Calculated properties

Compound & Space group & System & Theory & Remark & Highest zone-center phonon frequency [cm⁻¹] \\
\hline
ZrRhAl & P-62m & - & PET-OMAD-S (machine-learned potential) & without LO-TO splitting & 327 \\
Pd$_{3}$Pt$_{2}$Fe$_{3}$ & #166 & - & MACE-MPA-0 (machine-learned potential) & not the ground state; without LO-TO splitting & 229 \\
BaCdAsF & #129 & - & PBEsol & without LO-TO splitting & 252 \\
BeHg$_{3}$S$_{4}$ & #121 & - & PBEsol & without LO-TO splitting & 506 \\
InBPSb & #17 & - & PET-MAD-S 1.6 (machine-learned potential) & doubtful: it relaxed to a cell whose proportions differ from the given one's by over 8%; without LO-TO splitting & 692 \\
AlLiMg$_{2}$Se$_{4}$ & I$\bar{4}$2m, no. 121 & - & HSE06 & without LO-TO splitting & 366 \\
Cu$_{9}$In$_{4}$ & #215 & under 7.5 GPa & PBEsol & without LO-TO splitting & 260 \\
YRh4Si6 & I-42m & - & PET-OMat-S (machine-learned potential) & without LO-TO splitting & 442 \\